First-principles data

Tl2Mn2O7 [Fd-3m] by r2SCAN+U → average volume of thallium atoms by Bader partitioning 14.7 Å³, average volume of manganese atoms by Bader partitioning 6.8 Å³, average volume of oxygen atoms by Bader partitioning 11.3 Å³
SrCuAlGe2 [No. 119] by r2SCAN meta-GGA → average volume of strontium atoms by Bader partitioning 18.4 Å³, average volume of copper atoms by Bader partitioning 16.3 Å³, average volume of aluminum atoms by Bader partitioning 9.2 Å³, average volume of germanium atoms by Bader partitioning 27.1 Å³
Hf4Ir7Ga6 [No. 229] by r2SCAN meta-GGA → average volume of hafnium atoms by Bader partitioning 12.8 Å³, average volume of iridium atoms by Bader partitioning 20.0 Å³, average volume of gallium atoms by Bader partitioning 13.1 Å³
UO2Cl2 [No. 62] by r2SCAN meta-GGA → average volume of uranium atoms by Bader partitioning 15.6 Å³, average volume of oxygen atoms by Bader partitioning 16.7 Å³, average volume of chlorine atoms by Bader partitioning 29.1 Å³
Zr3NbC2N2 [No. 166] by r2SCAN meta-GGA → average volume of zirconium atoms by Bader partitioning 11.3 Å³, average volume of niobium atoms by Bader partitioning 11.3 Å³, average volume of carbon atoms by Bader partitioning 12.9 Å³, average volume of nitrogen atoms by Bader partitioning 12.9 Å³
MnRh4Ir [Cmmm] by r2SCAN meta-GGA → average volume of manganese atoms by Bader partitioning 9.5 Å³, average volume of rhodium atoms by Bader partitioning 14.1 Å³, average volume of iridium atoms by Bader partitioning 16.5 Å³
Mn3NiRh2As3 [No. 38] by r2SCAN meta-GGA → average volume of manganese atoms by Bader partitioning 11.2 Å³, average volume of nickel atoms by Bader partitioning 12.0 Å³, average volume of rhodium atoms by Bader partitioning 16.8 Å³, average volume of arsenic atoms by Bader partitioning 17.3 Å³
KZn3(CO3)4 [No. 155] by r2SCAN meta-GGA → average volume of potassium atoms by Bader partitioning 16.1 Å³, average volume of zinc atoms by Bader partitioning 8.8 Å³, average volume of carbon atoms by Bader partitioning 3.0 Å³, average volume of oxygen atoms by Bader partitioning 13.3 Å³